Simulation summary

1. ordered Hf<sub>0.5</sub>Zr<sub>0.5</sub>O<sub>2</sub> in Pc, no. 7, pair made of a substitutional La impurity at the Hf site and a substitutional W impurity at the Hf site, polar orthorhombic phase, Hf and Zr in alternate (001) planes, charge -1, spin 1, about C1 symmetry, nucleus: Zr with 7 O at 2.01 to 2.34 Å, 3.44 Å from the atom with the most spin: DD-PBE0 on HSE06 geometries (remark: not checked against measurements) ⁹¹Zr nuclear quadrupole coupling constant (NQCC) 19.5 MHz
2. bare Mo(110) surface, surface Mo atom (bonded to 10 Mo, and to O of the adsorbate; 0.2 Å above the adsorbate-free surface's top heavy atom) beside intact adsorbed Hf(MeCp)2Me(OMe), θ = 0.65 nm⁻²: r2SCAN ΔSCF on r2SCAN+rVV10 geometries (remark: its lab check passed, but had no case like this; partly dissociated, with a bond stretched by over 18%; at best metastable, as a reacted form is lower) Mo 3d5/2 core-level binding energy (CLBE, Fermi-level reference, aligned to one measured peak) 228.02 eV, ΔBE(Mo 3d5/2) vs. the substrate peak 0.13 eV, initial-state contribution to the Mo 3d5/2 core-level shift relative to the substrate peak 0.27 eV, Mo 3d5/2 core-level shift from the substrate line (final-state part only) -0.14 eV
3. neutral complex [WF<sub>3</sub>(OH)(H<sub>2</sub>O)<sub>2</sub>] in water, S = 1 state in an octahedral environment: ωB97M-V/SMD//B3LYP-D4 with no outer waters IAO partial charge of W 1.87 e, mean partial charge per fluorine ligand in the intrinsic atomic orbital basis -0.61 e, mean IAO fragment charge per aquo ligand 0.19 e, net charge of the coordinated OH group in the intrinsic atomic orbital basis -0.40 e, most positive H atomic charge (IAO) 0.447 e, net spin population (α − β) on W 1.82
4. MFM capacitor at V = 0 (film: Pca21 Hf<sub>0.5</sub>Zr<sub>0.5</sub>O<sub>2</sub> (001), both electrodes: TiN (111) with Ti termination), 8 cation planes thick, ordered alloy, rock-salt TiN strained to fit the film, single domain, polarization counted from cubic fluorite, with Ga in place of all the outermost cations and 1/2 O removed for each outermost cation at its top interface, polarized toward the top interface, planes counted from the interface that the polarization points away from: r2SCAN+rVV10 (remark: not checked against measurements; an interface reacted) average atoms-in-molecules (AIM) charge per cation in cation layer 7 2.67 e, average atoms-in-molecules (AIM) charge per cation in cation layer 8 0.71 e
5. pristine Ir(111), band of the skeletal bend at CH bonded to two C and Ir (mixed with the antisymmetric Ir-C stretch of CH bonded to two C and Ir; the 3rd highest in wavenumber of 4 such; one mode per cell) at the reacting site after the step RuCp2 → Ru(C5H5)* + C5H5*, lateral cell size 1.0 nm²: rev-vdW-DF2 (remark: such values missed their lab check in r2SCAN+rVV10; the product may have lower forms) wave number (harmonic) 585 cm-1
6. the reaction CH3CH2CH2C* → CH3CH2CHC* + H* on Mo/Si-terminated tetragonal MoSi2(110): harmonic transition-state theory on RPBE//rev-vdW-DF2 log10(k<sub>1</sub>/s⁻¹), forward step, T = 200 °C 8.7, log10(k<sub>1</sub>/s⁻¹), forward step, T = 300 °C 9.6, log10(k<sub>1</sub>/s⁻¹), forward step, T = 400 °C 10.2, log₁₀(k_−1/s⁻¹), reverse step, per site with θ = 1 for each reacting adsorbate, T = 300 °C 10.5
7. reaction Al(C2H5)2(EtCp)* → Al(C2H5)(EtCp)* + C2H5* on Al-terminated NiAl(100): harmonic transition-state theory on optB88-vdW//rev-vdW-DF2 (remark: the same calculation in rev-vdW-DF2 missed its lab check on barriers) log10 of the reaction probability per gas-surface collision at 300 °C 0.0
8. amorphous oxide with a metal composition of In:Ga:Zn = 1:4:1, O atom (neighbours Ga at 1.83 Å (which has 4 O), Zn at 1.98 Å (5 O), In at 2.12 Å (5 O); 3.23 Å from the defect) at an O vacancy holding one H (charge 0; as H on metal; the missing O was bonded to 1 In, 1 Ga and 1 Zn; nearest metals In at 1.9 Å, Ga at 1.9 Å, Zn at 2.3 Å, Ga at 3.5 Å and Ga at 3.7 Å): LAK on r2SCAN geometries (remark: a learned potential made the glass; it may ionize in a larger cell; this form is never the stable one in HSE06) s-projected atomic spin population (PAW sphere) 0.007 electrons, n<sub>p</sub>↑ − n<sub>p</sub>↓ within the atomic PAW sphere 0.034 electrons
9. single Mg adatom at a close-packed step on the Ag(100) surface: transition-state theory on RPBE with r2SCAN+rVV10's prefactor (remark: the same calculation in r2SCAN+rVV10 missed its lab check on barriers) k<sub>edge</sub> per path for hopping along the step foot (T = 25 °C) 5e+08 s⁻¹, k<sub>edge</sub> per path for hopping along the step foot (T = 100 °C) 3.1e+09 s⁻¹, k<sub>edge</sub> per path for hopping along the step foot (T = 250 °C) 2.4e+10 s⁻¹, k<sub>edge</sub> per path for hopping along the step foot (T = 400 °C) 7.6e+10 s⁻¹
10. a regular Sn-Al bond with added 2 F near the interface of amorphous Al2O3 on SnO(001), 0.7 Å into the SnO from interface 1: HSE06+D3(BJ) (remark: one site in one model; not checked against measurements) energy change upon passivation, with atoms supplied by or released as F<sub>2</sub> molecules and the Fermi energy at the center of the SnO bandgap (negative when exothermic) -7.19 eV, passivation reaction energy (negative if exothermic) from 2 HF, releasing H2 (Fermi level at mid-gap of SnO) -1.38 eV
11. slab model of the orthorhombic Pca21 HfO<sub>2</sub> (010) surface (free-standing, 6 cation layers), polar axis along c, 1 HCl adsorbed on each surface per 26 Å² cell: PBEsol on r2SCAN+rVV10 geometries (remark: not checked against measurements; the bare film is only metastable) E<sub>ads</sub> per HCl on the clean slab (negative if exothermic) -1.939 eV
12. rhombohedral LaAlO3 in R-3c, Re on Al's site: hybrid DFT (HSE06) PL FWHM (300 K, electron capture, initial charge +2) 0.73 eV
13. P substituting for Mo in free-standing monolayer 2H-MoS<sub>2</sub>: r2SCAN+rVV10 with spin–orbit coupling (remark: such values missed their lab check) ε(0/+1) − E<sub>v</sub> 0.07 eV, E<sub>c</sub> − ε(0/+1) 1.66 eV, CTL (+1/0) w.r.t. vacuum -6.06 eV, ε(−1/0) − E<sub>v</sub> 0.97 eV, E<sub>c</sub> − ε(−1/0) 0.76 eV, CTL (0/-1) w.r.t. vacuum -5.16 eV
14. alpha-quartz SiO<sub>2</sub> in P3<sub>2</sub>21, no. 154, pair made of a substitutional Hf impurity at the Si site and the F interstitial, spin state with total moment 0 μB for defect charge +1 and 1 μB for defect charge 0, metastable form of the defect at charge +1: DFT (r2SCAN) (remark: the same atoms are lower as another defect; one charge would lose its carrier to a band; from an extrapolated curve; such values missed their lab check) energy released on relaxing charge state +1 from the equilibrium geometry of charge state 0 to its own 0.90 eV
15. amorphous In-Zn oxide (In:Zn = 1:5), Zn atom (with a share of the trapped electrons; neighbours O at 1.96, 2.03 and 2.24 Å; nearest metal Zn at 2.52 Å; 1.94 Å from the defect) at an O vacancy holding one H (charge -1; as H on metal; the missing O was bonded to 1 In and 3 Zn; nearest metals Zn at 1.7 Å, Zn at 1.9 Å, In at 2.1 Å, Zn at 2.6 Å and Zn at 2.9 Å): LAK ΔSCF on r2SCAN geometries (remark: not checked against measurements; a learned potential made the glass; it may ionize in a larger cell; metals trap two of the electrons, and in HSE06 such forms are almost never as stable as charge +1; without the cell's charged background, about 0.2 eV higher per unit of positive charge) core-electron binding energy shift ΔCEBE of Zn 2p from the Zn mean in the defect-free film -0.48 eV
16. amorphous oxide of In and Ga in the atomic ratio 1:5, O atom (bonded to 3 Ga; 2.55 Å from the defect) at interstitial H (charge -1; as a hydroxyl; nearest metals Ga at 2.5 Å, Ga at 2.6 Å, Ga at 2.8 Å, Ga at 3.0 Å and Ga at 3.2 Å): LAK on r2SCAN geometries (remark: such values missed their lab check; a learned potential made the glass; metals trap two of the electrons, and in HSE06 such forms are almost never as stable as charge +1; includes a lasting rearrangement of the glass) ¹⁷O C_Q 5.08 MHz
17. Ge(100)-(2×1) with 0.5 ML OH and 0.5 ML H, one of each per dimer, every OH on the same side of the dimer row, reaction O-H* + Ta(NMe2)5 → O-Ta(NMe2)4* + HNMe2 (first ligand exchange), 1.28 nm² slab cell: transition-state theory on HSE06-D3(BJ)//r2SCAN+rVV10 (remark: r2SCAN+rVV10 missed its lab check on barriers) log10 of the rate coefficient in s⁻¹ for crossing the barrier out of the adsorbed state at 100 °C 11.9, log10 of the rate coefficient in s⁻¹ for crossing the barrier out of the adsorbed state at 200 °C 12.0, log10 of the rate coefficient in s⁻¹ for crossing the barrier out of the adsorbed state at 300 °C 12.1, log10 of the rate coefficient in s⁻¹ for crossing the barrier out of the adsorbed state at 400 °C 12.1
18. amorphous In-Ga-Zn oxide (In:Ga:Zn = 4:1:1), 102 O atoms, defect-free, quenched sample 6: r2SCAN with semicore states (remark: such values missed their lab check; a learned potential made the glass) mean absolute ¹⁷O quadrupolar coupling constant C_Q over all sites 3.29 MHz, mean abs(C_Q) of ¹⁷O (39 sites, O–metal CN = 3) 4.58 MHz, mean abs(C_Q) of ¹⁷O (60 sites, O–metal CN = 4) 2.51 MHz, mean abs(C_Q) of ¹⁷O (3 sites, O–metal CN = 5) 1.94 MHz
19. gaseous TiF2(NMe2)2, name: bis(dimethylamido)difluorotitanium: binary-encounter-Bethe (BEB) theory on G0W0 levels//ωB97X-D3(BJ) (remark: not checked against measurements) total ionisation cross section σ<sub>ion</sub> for 10 eV electrons 0.262 Å², total ionisation cross section σ<sub>ion</sub> for 12 eV electrons 0.833 Å², total ionisation cross section σ<sub>ion</sub> for 15 eV electrons 2.36 Å², total ionisation cross section σ<sub>ion</sub> for 20 eV electrons 6.95 Å², total ionisation cross section σ<sub>ion</sub> for 30 eV electrons 14.1 Å², total ionisation cross section σ<sub>ion</sub> for 50 eV electrons 20.4 Å²
20. the gas-phase protolysis Ru(OH)Cl3 + H2O → Ru(OH)2Cl2 + HCl: PBE0-D3(BJ)//ωB97X-D3(BJ) (remark: the same calculation in ωB97M-V missed its lab check on transition metals' reaction enthalpies) molar reaction enthalpy Δ<sub>r</sub>H at T = 298 K 18.1 kJ mol⁻¹
21. ruthenium at the coincidence-lattice interface between the (111) face of Rh and the (001) face of TiN, A = 1.00 nm² per solute, coincidence lattice of 16:11 surface meshes, azimuthal rotation 4.3°, TiN strained by 2.4% and -0.8%: DFT (r2SCAN) (remark: this method missed its lab check; an idealized interface, with no sites tried inside the TiN; the host has moments that may be an artifact) Rice-Wang strengthening energy per solute atom (positive = strengthening, negative = embrittling), solute remaining on the TiN surface 2.99 eV, ΔW<sub>sep</sub> (solute on the TiN fracture surface) 0.48 J m-2
22. luzonite Ga<sub>0.75</sub>Al<sub>0.25</sub>As, substitutional Mg impurity at the Ga site, alloy with ordered site occupancies: DFT (r2SCAN) Q<sub>Bader</sub>(Mg), q = -1 1.59 e
23. hydroxylated β-Ga<sub>2</sub>O<sub>3</sub>(010) (5.8 terminal + 5.8 bridging OH per nm²) with adsorbed SiF<sub>4</sub>, associative (non-dissociative) adsorption at 0.73 nm⁻²: rev-vdW-DF2//r2SCAN+rVV10 (remark: not checked against measurements; a bond of the surface opens) electronic adsorption energy ΔE<sub>ads</sub>, exothermic negative -1.68 eV
24. fluorinated ZnO(10-10) (wurtzite) with F at 11.9 per nm², C atom (in C5H7O2; bonded to 3 H and C; one of 2 alike) of reacted acetylacetone (enol) (split into C5H7O2 (on Zn) and H (on O)), θ = 0.75 nm⁻²: HSE06 ΔSCF on r2SCAN+rVV10 geometries (remark: its lab check passed, but had no case like this; the surface is metastable, as it has a lower form; other products may be lower) binding energy E<sub>b</sub> of the carbon 1s level with respect to the vacuum level of the surface without adsorbates (calibrated to one measured line) 291.06 eV